Simulation summary

| Formula | Space group | Case | Method | Remark | top zone-centre optical mode [cm-1] | experimental value |
|---|---|---|---|---|---|---|
| chalcopyrite CGSe | I-42d, no. 122 | biaxially strained by +1% in the (100) plane | PBEsol | without LO-TO splitting | 241 | unstrained CuGaSe2 (chalcopyrite, I-42d): highest zone-centre phonon 273 cm⁻¹ (single crystal, E mode, Raman) |
| In4NP2As | Cm, no. 8 | - | r2SCAN | without LO-TO splitting | 497 | - |
| InGaAsSb | Pmm2, no. 25 | - | MACE-MPA-0+D3(BJ) (machine-learned potential) | without LO-TO splitting | 234 | - |
| MoPt3 | Pmmn, no. 59 | biaxially strained by -1.6% in the (100) plane | PBEsol | without LO-TO splitting | 212 | - |